| Compound | Space group | Method | ΔH$_f$ [eV/atom] |
|---|---|---|---|
| monoclinic Cs$_2$Li$_2$Cd$_2$TeSe$_3$ | C2 | HSE | -1.1 |
| LaYO3 | R-3 | r²SCAN | -3.8 |
| orthorhombic In$_3$AlAs$_2$Sb$_2$ | Fmm2 | PET-OMAD-S (machine-learned potential) | -0.1 |
| tetragonal TiTaHfAl$_5$ | P4/mmm | r²SCAN | -0.4 |
| tetragonal Cs$_2$SrCl$_4$ | I4/mmm | HSE | -2.4 |
| trigonal Ta$_3$TiC$_2$ | P-3m1 | GAM | -0.3 |
| trigonal ZnNiSb$_2$ | P-3m1 | SevenNet-0 (machine-learned potential) | -0.2 |
| tetragonal NiAuIn$_4$ | P4/mmm | HSE | -0.2 |